{"formula": "Fr2TlF3", "sg": "Cmcm", "xc": "DFT (r2SCAN)", "mean electron effective mass [m_e]": 0.53}
{"formula": "Mn(VO)2(PO4)2·4H2O", "sg": "I4/m", "xc": "r2SCAN+U", "theoretical band gap [eV]": 2.32}
{"formula": "cubic Zr₃TaC₄", "sg": "Pm3̄m", "xc": "DFT (r2SCAN)", "interband ε2 (0.5 eV)": 14, "interband ε2 (0.75 eV)": 9.7, "interband ε2 (1 eV)": 7.0, "interband ε2 (1.25 eV)": 6.1, "interband ε2 (1.5 eV)": 6.5, "interband ε2 (2 eV)": 9.5}
{"formula": "tetragonal PbAcO₂Br", "sg": "I4mm", "xc": "r2SCAN+rVV10", "shear modulus [GPa]": 24.5, "Young's modulus [GPa]": 60.6, "Poisson ratio": 0.24, "density [g/cm³]": 8.05, "hydrostatic bulk modulus [GPa]": 30.8, "universal anisotropy index": 1.7}
{"formula": "tetragonal La₂RhIn₈", "sg": "P4/mmm", "xc": "DFT (r2SCAN)", "colour CIELAB (L*)": 85, "colour CIELAB (a*)": -2, "colour CIELAB (b*)": 5, "colour CIELAB (C*)": 6}
{"formula": "Sr11Ru10O33", "sg": "P-1", "xc": "DFT (r2SCAN)", "nearest neighbours (Ru–O) [Å]": 1.84, "nearest neighbours (Sr–O) [Å]": 2.51}
{"formula": "monoclinic Ba₅PdAg", "sg": "P2₁/m", "xc": "DFT (r2SCAN)", "field gradient Vzz (Pd) [×10²¹ V/m²]": -4.26, "field gradient's asymmetry (Pd)": 0.35, "quadrupole coupling size (Pd) [MHz]": 68.0, "highest NQR line (Pd) [MHz]": 19.9, "field gradient Vzz (Ag) [×10²¹ V/m²]": -6.95, "field gradient's asymmetry (Ag)": 0.23}
{"formula": "trigonal Fe₄Rh₂Pd₃", "sg": "P3̄m1", "xc": "DFT (r2SCAN)", "site moments (Rh) [μB]": 0.98}
{"formula": "tetragonal Sc₅GaAl₂", "sg": "I4/mcm", "xc": "DFT (r2SCAN)", "electrons per atom (filled shells, Al 3p)": 2.6, "band centre from the Fermi level (filled shells, Al 3p) [eV]": -1.89}
{"formula": "trigonal YGaIrO₆", "sg": "P3̄1c", "xc": "DFT (r2SCAN)", "Curie Weiss temperature [K]": -356}
{"formula": "orthorhombic Mg₂HfZn₆", "sg": "Immm", "xc": "DFT (r2SCAN)", "unscreened plasma energy of free electrons [eV]": 5.70, "least unscreened plasma energy over polarisations [eV]": 4.92, "lowest plasmon [eV]": 13.55, "plasmonic quality −ε1/ε2 at 633 nm": 0.59, "sunlight absorbed by an opaque piece [%]": 29, "daylight through a 10 nm film [%]": 19}
{"formula": "rhombohedral HfTi₂C₂", "sg": "R3̄m", "xc": "DFT (r2SCAN)", "states at the Fermi level per eV per atom of its element (Hf 5d)": 0.26, "states at the Fermi level per eV per atom of its element (Ti 3d)": 1.00, "states at the Fermi level per eV per atom of its element (C 2p)": 0.083}
{"formula": "TiAgAl2", "sg": "P4/mmm", "xc": "DFT (r2SCAN)", "states at the Fermi level per eV per atom of its element (Ti 3d)": 1.27, "states at the Fermi level per eV per atom of its element (Ag 4d)": 0.058, "states at the Fermi level per eV per atom of its element (Al 3p)": 0.31}
{"formula": "Y6MnSn2S14", "sg": "P3", "xc": "DFT (r2SCAN)", "shear modulus [GPa]": 31.1, "Young's modulus [GPa]": 80.3, "Poisson ratio": 0.29, "density [g/cm³]": 4.17, "hydrostatic bulk modulus [GPa]": 64.2, "universal anisotropy index": 0.19}
{"formula": "monoclinic KCuP₂S₅", "sg": "P2₁/c", "xc": "DFT (r2SCAN)", "quadrupole coupling size (Cu) [MHz]": 9.91, "highest NQR line (Cu) [MHz]": 5.23}
{"formula": "Ba2Zn4AlSi3", "sg": "P-4m2", "xc": "DFT (r2SCAN)", "permittivity at 633 nm (ε1)": 10, "permittivity at 633 nm (ε2)": 19}